Simulation summary

PBEsol on HSE06 geometries gives Y substituting for Ge (Y_Ge) in rutile germanium dioxide [P42/mnm, No. 136] (charge 0, spin 1/2, about Cs symmetry) a total spin population on the Ge atoms of -0.03 electrons, a total spin population on the O atoms of 1.03 electrons and a total spin population on the Y atoms of 0.00 electrons. DD-PBE0 gives a-InGaZnO (In:Ga:Zn = 2:1:2) with one O atom replaced by Cl (at an O site originally bonded to Ga at 1.80 Å, Zn at 1.96 Å, In at 2.10 Å) (remark: a learned potential made the glass; not checked against measurements; one site in one model) a Fermi level, counted upwards from the conduction band minimum, at which the ion takes two electrons and parts into a neutral O vacancy and a distant ion (charge +1) of 0.11 eV. HSE06 predicts that the Sn–vacancy complex (Sn_Ga–V_Ga) in zinc-blende gallium arsenide (charge -1, spin 1/2, about C1 symmetry, nucleus: Sn with 4 As at 2.58 to 2.61 Å, part of the defect, 4.6 Å from the atom with the most spin) (remark: probably depends on the cell's size; sensitive to the k-mesh) has a Voronoi spin population of the atom of 0.000 electrons. rev-vdW-DF2 gives a single Y adatom on one-layer MoTe2 (remark: the same calculation in r2SCAN+rVV10 missed its lab check on metal adatoms; a closer site of lower spin may have been missed) an energy change on adsorbing an isolated atom on the surface (negative if bound) of -1.891 eV. RPBE//rev-vdW-DF2 predicts that IrCl(CO)3* → IrCl(CO)2* + CO* on CH3-precovered Ir(111) (5.8 CH3/nm²) (1.03 nm² cell) (remark: the saddle has no imaginary mode on a rigid slab; the layer rearranges into a higher form than its reference, and a lower one may exist) has a transition-state energy relative to the gas-phase reactant of 0.64 eV and a transition-state energy relative to that on the clean surface, both referenced to the gas phase of 2.18 eV. PBE0-D3(BJ) on r2SCAN+rVV10 geometries predicts that the reaction Si-Si + HCl → Si-Cl + H-Si of one molecule with one Si-Si bond in non-crystalline SiOₓ of composition x = 1.5 (Si44O66 cell) (at one 2.3 Å bond picked for a low transition state, with the attacked Si bonded to 2 O and 2 Si, and the leaving Si to 3 O and 1 Si at angles of 107°, 108° and 116° to the bond) (remark: the same calculation in r2SCAN+rVV10 missed its lab check on reaction energies; the glass is a bond-switching model) has a reaction energy ΔE referenced to the isolated molecule and the bare glass, negative if favorable of -0.12 eV. RPBE gives grain boundary diffusion of Ca along the Σ5 (210)[001] symmetric tilt grain boundary in fcc Rh (remark: the same calculation in r2SCAN missed its lab check) a relative energy of substitutional Ca, referenced to the most stable Ca state there of 0.49 eV, an energy difference between the substitutional Ca–vacancy pair on Rh sites and the most stable state of Ca there of 0.00 eV and an energy of interstitial or interstitialcy Ca above the most favourable Ca configuration there of 1.40 eV. r²SCAN predicts that an O atom (bonded to 1 Ga and 3 Zn; 3.19 Å from the defect) at interstitial H (charge +1; as a hydroxyl; nearest metals Zn at 2.4 Å, Zn at 2.5 Å, Zn at 2.5 Å, Ga at 3.0 Å and Zn at 3.0 Å) in amorphous gallium zinc oxide with an atomic Ga:Zn ratio of 1:1 (remark: not checked against measurements; a learned potential made the glass; without the cell's charged background, about 0.2 eV higher per unit of positive charge; with the core hole its sign may differ) has an O 1s BE shift (initial state only) vs. mean O BE of the defect-free film of -0.21 eV and an initial-state O 1s core-level binding energy shift relative to the same atom in the defect-free structure of 0.12 eV. r2SCAN+rVV10 predicts that AlN:Ca,Ti (16.7 and 16.7 cat%, respectively), layered hexagonal structure with the layers fixed flat (clamped to the wurtzite phase's (0001) plane at +3% biaxial strain, one quasi-random Al32Ca8Ti8N48 cell) has an Al effective coordination number of 4.0, a d_mean(Al), bond length of 1.919 Å, a Ca effective coordination number of 4.8, a d_mean(Ca), bond length of 2.221 Å, a Ti effective coordination number of 4.2 and a d_mean(Ti), bond length of 1.956 Å. DD-RSH-CAM predicts that Ca on Al's site in GaAl7N8 [Cm] (an ordered alloy, on the 2a site with 4 N neighbours at a mean 1.90 Å) (remark: a charge may not be stable; a lower state may be missing; a further charge may be stable; this method missed its lab check) has a maximum stable charge state, q_max of 2 e. r²SCAN gives Nb diffusion in bulk bcc Mo (remark: this method missed its lab check) an activation energy for migration of the Nb–vacancy pair on Mo sites of 1.39 eV. HSE06-D3(BJ) on r2SCAN+rVV10 geometries gives 2L GaSe (parallel, AbbA BccB → AbbA CaaC midpoint) (under a vertical pressure of 2 GPa, sites lettered from the bottom, anions in capitals) (remark: not checked against measurements; sensitive to the layer spacing, which this method didn't relax) an energy (enthalpy) relative to AbbA BccB stacking of 37.32 meV per unit cell. PBEsol on HSE06 geometries gives the B–Cl complex (B_Si–Cl_C) in 4H-silicon carbide [P63mc, No. 186] (4H polytype, charge +1, spin 1/2, on the hexagonal site of C and the quasi-cubic site of Si, about C1 symmetry) a total spin population on the B atoms of 0.04 electrons, a total spin population on the C atoms of 0.28 electrons, a total spin population on the Cl atoms of 0.02 electrons and a total spin population on the Si atoms of 0.66 electrons. r2SCAN+rVV10 predicts that the etch step H(g) → H (on its neighbour Si), with the surface's Ge-Si parted (the first reaction of H• near the Ge-Si dimer bond of (*Si)2(*SiF)GeF) on Si0.5Ge0.5(100)-(2×1), with one F on each dimer atom (near the site: one Si atom starts bonded to F at 1.59, Ge at 2.38, Ge at 2.39, Ge at 2.46 Å, 1.22 nm² cell) (remark: this method missed its lab check on barriers; another bond may react more easily; no saddle was found; one random arrangement of the alloy; semilocal DFT tends to lower or remove radicals' barriers) has an activation energy from the initial state of 0.00 eV. transition-state theory on r2SCAN+rVV10 gives the reaction O-H* + SiI4 → O-SiI3* + HI (first ligand exchange) on OH-functionalized amorphous SiO2 (4.1 groups/nm²) (1.45 nm² cell) (remark: this method missed its lab check on barriers; one patch of a glass that a learned potential made) a log10 of the reaction rate per free site (s⁻¹) from the gas phase at 1 Torr and 100 °C of -6.9, a log10 of the reaction rate per free site (s⁻¹) from the gas phase at 1 Torr and 200 °C of -5.6, a log10 of the reaction rate per free site (s⁻¹) from the gas phase at 1 Torr and 300 °C of -4.8, a log10 of the reaction rate per free site (s⁻¹) from the gas phase at 1 Torr and 400 °C of -4.1, a log10 k for the surface reaction of the adsorbed reactant (k in s⁻¹, 100 °C) of -3.9 and a log10 k for the surface reaction of the adsorbed reactant (k in s⁻¹, 200 °C) of -0.6. PBEsol on r2SCAN geometries predicts that substitutional Y (Y_Cu) in copper (Cu) [Fm-3m, No. 225] (remark: not checked against measurements) has a dissolution energy of Y, referenced to bulk Y of 0.80 eV.